Calculated properties

Q: What does r2SCAN meta-GGA give for tetragonal Ca1 Co4 P4 Zr1 [P4/mmm]?
A: The interband ε_2 at 0.5 eV is 38, the interband ε_2 at 0.75 eV is 30, the interband ε_2 at 1 eV is 27, the interband ε_2 at 1.25 eV is 22, the interband ε_2 at 1.5 eV is 20 and the interband ε_2 at 2 eV is 16.